With r2SCAN shifted to the HSE06 gap, we obtain for half-Heusler ZrPdPb (F-43m, cubic) an α_dir(589 nm) of 47 per μm and an ideal solar cell efficiency for a 0.5 μm thick absorber with direct absorption only of 7.4 %.